Calculated properties

aqueous [WO2(C4H3O6)(OH)(H2O)]²⁻, distorted octahedral, singlet, ligand bound by 1 alcohol O and 1 carboxyl O, protonated at alcohol O; ligand, in any protonation state: L-tartrate | B3LYP-D4/C-PCM with no outer waters | bond length from W to the ligand's alcohol O 1.958 Å | W–O(carboxyl) bond length 2.186 angstrom | shortest bond length from W to oxo 1.742 Å | longest bond length from W to oxo 1.753 Å | W–O distance to the hydroxido ligand 1.942 angstrom | W–O distance to the aqua ligand 2.406 angstrom
h-boron nitride in P6_3/mmc, hexagonal, point defect Pt(i) | r²SCAN+rVV10 (remark: the spin is unsure; a lower state may be missing) | unpaired electron number in the q = +1 state 1 | unpaired electron number in the q = 0 state 0.0 | unpaired electron number in the q = -2 state 0.0 | Pt local moment for q = +1 (PAW sphere) 0.56 μB
atomic H adsorbed on Ru(0001) precovered with 2.0 CN per nm², 1.02 nm² cell | rev-vdW-DF2 (remark: this method missed its lab check on clean surfaces) | formation energy referenced to gas-phase H2 -0.58 eV | ΔE_ads relative to the clean surface (positive = weaker adsorption) 0.04 eV
low-cristobalite SiO2 (101) facet terminated by single silanols at 4.9/nm², C atom (in C6H17HfN2O; bonded to 3 H and N; 3.1 Å above the adsorbate-free surface's top heavy atom) of the adsorbed product of the step O-Hf(NEtMe)3* + H2O → O-Hf(NEtMe)2(OH)* + HNEtMe (earlier: Hf(NEtMe)4 binds at O-H and loses NEtMe as HNEtMe), adsorbed at a surface density of 0.61 × 10¹⁴ per cm² | PBEsol ΔSCF on r²SCAN+rVV10 geometries (remark: not checked against measurements; the product may have lower forms) | E_B(C 1s) − E_B(C 1s of C bonded to 3 H and one N in gaseous TEMAH) 0.33 eV
missing oxygen atom in the amorphous In2O3 network, 180-atom supercell, sample 2 | HISS + transition-state theory with r²SCAN prefactors (remark: a learned potential made the glass; not checked against measurements; corrected for the glass's own relaxation) | activation energy for defect diffusion (charge +2, 100–400 °C) 1.01 eV | common logarithm of the pre-exponential diffusion constant D₀ in cm² s⁻¹, charge state +2, 100 to 400 °C -1.4
Ag segregated to the coincidence interface between Cu(111) and Al-terminated wurtzite AlN(0001), 1 solute per 0.72 nm², 13:9 surface unit cell match, twist angle 13.9°, AlN strain -2.2% and -2.2% | PBEsol (remark: the same calculation in r2SCAN missed its lab check; an idealized interface, with no sites tried inside the AlN; the conductor would break within itself first; includes a transfer of charge that parted faces wouldn't have) | Rice-Wang change in work of separation per solute atom, solute on the AlN fracture surface (negative if embrittling) -0.53 eV
aqueous cleavage of the Si-B bond of Si(OH)3-BH3⁻ (a cluster model of boron-doped silicon) by HF, 3 extra explicit H2O, [etchant] = 1 M, direct route, no adduct | LC-ωPBE-D3(BJ)/SMD//B3LYP-D4 (remark: this method missed its lab check) | free energy of the pre-reaction complex with respect to the isolated reactants at 25 °C 15.1 kJ mol⁻¹ | ΔG‡ of the first step (H transfer) measured from the separated reactants at 25 °C 75.2 kJ mol⁻¹ | ΔG(INT) vs. separated reactants (bond intact, 25 °C) 12.9 kJ mol⁻¹ | Gibbs energy of the second transition state relative to the separated reactants (Si-F forms and Si-B breaks, 25 °C) 47.9 kJ/mol | ΔG of the product complex vs. separated reactants (25 °C) -95.9 kJ mol⁻¹
electron-induced loss of a singly charged oxygen cation from gas-phase HfOI leaving neutral HfI and 2 free electrons | PBE0-D3(BJ)//ωB97X-D3(BJ) (remark: not checked against measurements) | 0 K thermochemical threshold energy 21.51 eV
amorphous HfO2 with 6.7 OH/nm², HfCl4 adsorbed on a full inhibitor layer of iodoethane (bound by EtI → C2H5* + I*; 1.7 per nm²), less one molecule per cell,, simulation cell cross-section 1.19 nm² | transition-state theory on ωB97M-V//r²SCAN+rVV10 (remark: not checked against measurements; one patch of a glass that a learned potential made; with estimated vibrations) | Arrhenius activation energy for molecular desorption (250 °C) 2.66 eV | 150 °C rate constant for desorption as the intact molecule, as log10(k/s⁻¹) -13.6 | 250 °C rate constant for desorption as the intact molecule, as log10(k/s⁻¹) -7.5 | 350 °C rate constant for desorption as the intact molecule, as log10(k/s⁻¹) -3.4
the reaction CH2CH* → CH2C* + H* on Si-terminated TaSi2(10-12) | RPBE//rev-vdW-DF2 (remark: not checked against measurements) | reaction energy with each species adsorbed separately 0.11 eV
H-free a-SiO_xC_y with 9 at.% C (cell composition Si42C10O64), one CH4 molecule, lowest-energy site in one cell, centered 3.35 Å from the nearest atom of the pristine glass, shortest contact H–O 3.01 Å | r²SCAN on r²SCAN+rVV10 geometries (remark: not checked against measurements; the glass is a bond-switching model) | gas insertion energy E_ins (w.r.t. the free gas, negative for binding) -0.11 eV
dissociative electron attachment to gas-phase InF3(CO) giving InF2(CO)⁻ (a weakly bound complex of fragments) + F | ωB97M-V//ωB97X-D3(BJ) (remark: not checked against measurements) | 0 K thermochemical threshold energy 1.48 eV
HfZrO4 in Cmmm, La on Hf's site | HSE06 (remark: a lower state may be missing; the carriers may be the host's own; a charge may not be stable; a further charge may be stable; not checked against measurements) | highest stable charge state 1 e
Er-doped antipolar orthorhombic Pbca Hf0.5Zr0.5O2 with 6.25% Er on the cation sites and 1.56% charge-compensating O vacancies on the O sites, zero stress, one Hf15Zr15Er2O63 special quasirandom structure (SQS) | r²SCAN+rVV10 (remark: not checked against measurements) | smallest pseudocubic lattice constant 5.027 angstrom | second-longest pseudocubic lattice parameter 5.092 angstrom | longest cell edge in the pseudocubic setting 5.251 angstrom
amorphous In-Ga-Zn-O (In:Ga:Zn = 2:1:1), Zn atom (neighbours O at 1.83, 1.87, 1.96 and 2.31 Å; nearest metal Zn at 2.80 Å; 2.4 Å from the defect) at interstitial H (charge +1; as a hydroxyl; nearest metals Zn at 2.4 Å, Ga at 2.5 Å, In at 2.7 Å, Zn at 2.8 Å and Ga at 3.1 Å) | HSE06 on r²SCAN geometries (remark: such values missed their lab check; a learned potential made the glass; the sign means little, as η is near 1) | ⁶⁷Zn NQCC (C_Q) 44.4 MHz | asymmetry parameter η of the electric field gradient tensor 0.94
reaction C2H6* → 2 CH3* on Si/Ti-terminated C54-TiSi2(131) (axes a < b < c) | harmonic transition-state theory on rev-vdW-DF2 (remark: this method missed its lab check on barriers) | decadic logarithm of the forward rate coefficient in s⁻¹ at 200 °C -9.4 | decadic logarithm of the forward rate coefficient in s⁻¹ at 300 °C -5.7 | decadic logarithm of the forward rate coefficient in s⁻¹ at 400 °C -3.0 | log10 of the reverse rate constant in s⁻¹ at 300 °C, per site at unit coverages -4.4 | log₁₀ of the surface reaction probability per collision from the gas phase at 300 °C -15.8